First-principles data

HISS run on regular As-As bond with added 2 H near the interface of Al2O3 on As-terminated In0.5Ga0.5As(001), in the In0.5Ga0.5As layer, 1.2 Å from its lower arsenic-terminated (001) boundary with Al2O3 (interface 2) (remark: one site in one model; one charge is only metastable; the same calculation in HSE06 missed its lab check) finished: (+1/0) charge transition level above the VBM of In0.5Ga0.5As = -0.39 eV